DFT results

Calculations on rock salt TaC with PBEsol (remark: not checked against measurements; the phonons aren't converged) yield a ρ₀ × λ, isotropic constant electron mean free path of 6.94 ×10⁻¹⁶ Ω m².

With HSE06, we obtain for NaAu2 (space group #227) (r2SCAN-relaxed structure) a ρ₀ × λ, isotropic constant electron mean free path of 15.7 ×10⁻¹⁶ Ω m².

Calculations on Ta3B2 (space group #127) with RPBE (remark: not checked against measurements) yield a ρλ along the a axis at constant λ of 18.2 ×10⁻¹⁶ Ω m², a ρλ along the c axis at constant λ of 11.5 ×10⁻¹⁶ Ω m² and a direction-averaged ρ₀λ product (constant mean free path approximation) of 15.2 ×10⁻¹⁶ Ω m².

With r2SCAN + SOC, we obtain for Mg3Au (space group P63cm) (r2SCAN structure) a ρλ along the a axis at constant λ of 16.4 ×10⁻¹⁶ Ω m², a ρλ along the c axis at constant λ of 21.8 ×10⁻¹⁶ Ω m² and a ρ_0λ from the directionally averaged conductivity in the constant-mean-free-path approximation of 17.9 ×10⁻¹⁶ Ω m².

Calculations on MoPt2-type VNi2 (r2SCAN-relaxed structure, a < b < c) with PBEsol yield a ρλ along the a axis at constant λ of 4.26 ×10⁻¹⁶ Ω m², a resistivity–mean free path product for transport along b, constant-λ approximation of 6.43 ×10⁻¹⁶ Ω m², a ρλ along the c axis at constant λ of 18.3 ×10⁻¹⁶ Ω m² and a ρ_0λ from the directionally averaged conductivity in the constant-mean-free-path approximation of 6.75 ×10⁻¹⁶ Ω m².

With PBEsol, we obtain for Hf3As2 (space group Pnma) (r2SCAN structure, axes b < c < a) a ρλ along the a axis at constant λ of 34.2 ×10⁻¹⁶ Ω m², a resistivity–mean free path product for transport along b, constant-λ approximation of 33.0 ×10⁻¹⁶ Ω m², a ρλ along the c axis at constant λ of 26.4 ×10⁻¹⁶ Ω m² and a ρ_0λ from the directionally averaged conductivity in the constant-mean-free-path approximation of 30.8 ×10⁻¹⁶ Ω m².

Calculations on NbNiGe (space group #62) (relaxed using the r2SCAN functional, b the shortest axis and c the longest) with PBEsol yield a ρλ along the a axis at constant λ of 13.4 ×10⁻¹⁶ Ω m², a resistivity–mean free path product for transport along b, constant-λ approximation of 28.5 ×10⁻¹⁶ Ω m², a ρλ along the c axis at constant λ of 20.9 ×10⁻¹⁶ Ω m² and a ρ_0λ from the directionally averaged conductivity in the constant-mean-free-path approximation of 19.1 ×10⁻¹⁶ Ω m².

With PBEsol, we obtain for YNiAl (space group #189) (r2SCAN-relaxed structure) a ρλ along the a axis at constant λ of 18.1 ×10⁻¹⁶ Ω m², a ρλ along the c axis at constant λ of 7.81 ×10⁻¹⁶ Ω m² and a ρ_0λ from the directionally averaged conductivity in the constant-mean-free-path approximation of 12.6 ×10⁻¹⁶ Ω m².

With LAK, we obtain for half-Heusler MgCuSb (space group #216) (r2SCAN-relaxed structure) a ρ₀ × λ, isotropic constant electron mean free path of 50.9 ×10⁻¹⁶ Ω m².

Calculations on CaCu5-type LaCu5 (space group #191) with r2SCAN + SOC (remark: not checked against measurements; the phonons aren't converged) yield a ρλ along the a axis at constant λ of 14.0 ×10⁻¹⁶ Ω m², a ρλ along the c axis at constant λ of 6.79 ×10⁻¹⁶ Ω m² and a direction-averaged ρ₀λ product (constant mean free path approximation) of 10.4 ×10⁻¹⁶ Ω m².

With PBEsol, we obtain for ZrCu2Zn (space group #225) (r2SCAN-relaxed structure) a ρ₀ × λ, isotropic constant electron mean free path of 15.1 ×10⁻¹⁶ Ω m².

Calculations on ZrAu3 (space group Pmmn) (with the a axis shorter than b) with TASK (remark: not checked against measurements) yield a ρλ along the a axis at constant λ of 16.5 ×10⁻¹⁶ Ω m², a resistivity–mean free path product for transport along b, constant-λ approximation of 9.35 ×10⁻¹⁶ Ω m², a ρλ along the c axis at constant λ of 19.5 ×10⁻¹⁶ Ω m² and a direction-averaged ρ₀λ product (constant mean free path approximation) of 13.7 ×10⁻¹⁶ Ω m².